Calculated properties

Crystal	Space group	Functional	Total magnetic moment per atom [μB per atom]	expt.
YMgCu4	F-43m	DFT (r2SCAN)	0.00	-
orthorhombic NiIrF7	Imma	r2SCAN+U	0.00	-
NiMnO2(OH)2	Pm	r2SCAN+U+rVV10	0.00	-
Cs2NiO3	C2/c	DFT (r2SCAN)	0.00	-
hexagonal TaFeB	P-62m	DFT (r2SCAN)	0.11	-
monoclinic LiAs5O12	P21/m	r2SCANh	0.00	-
Y2RhSi3	P6/mmm	DFT (PBE)	0.00	-
VReF6	P4/m	r2SCAN+U	0.00	-
cubic Cs2Se	Fm-3m	DFT (r2SCAN)	0.00	-
tetragonal RbLiZnBr4	I-4	DFT (r2SCAN)	0.00	-
cubic Co2NbSn	Fm-3m	r2SCAN+rVV10	0.75	saturation moment per atom = 0.172 μB
triclinic KGaSn2S6	P1	r2SCAN+rVV10	0.00	-
orthorhombic RbNaNi2F6	Amm2	r2SCAN+rVV10	0.00	-
Cs7Th6Cl31	R-3	r2SCAN+rVV10	0.00	-
tetragonal Cd2OS	I-42d	hybrid DFT (HSE06)	0.00	-
orthorhombic KIn2Br3	Cmcm	r2SCAN+rVV10	0.00	-
tetragonal CsMnNbO4	I-4	r2SCAN+U	0.00	-
tetragonal RbAc2GaS5	I4/mcm	DFT (r2SCAN)	0.00	-
LaThAl2	Pmmn	DFT (r2SCAN)	0.06	-
cubic K2LaIO6	Fm-3m	r2SCAN+rVV10	0.00	-
cubic Li8Cu3Sb4	P-43m	DFT (PBE)	0.00	-
tetragonal NiHfO2F2	I41md	r2SCAN+U	0.00	-
monoclinic Rb3CrO(CO3)2	P2/m	r2SCAN+U	0.00	-
tetragonal U3IrSb4	I-42d	DFT (PBE)	0.67	-
15R-ZnS	-	DFT (r2SCAN)	0.00	-
monoclinic LiNbO3	C2/m	DFT (r2SCAN)	0.00	-
Mn2C	Pbcn	DFT (r2SCAN)	1.78	-
tetragonal TiV4PdSb2	P-4m2	DFT (r2SCAN)	0.00	-
hexagonal GaAl2BC	P63/mmc	DFT (r2SCAN)	0.00	-
hexagonal Lu3Ru9Ga2B4	P6/mmm	DFT (r2SCAN)	0.19	-
ZnFeI2F2	I4122	r2SCAN+U	0.00	-
orthorhombic Y2BiS3Cl3	Pmmn	r2SCAN+D4	0.00	-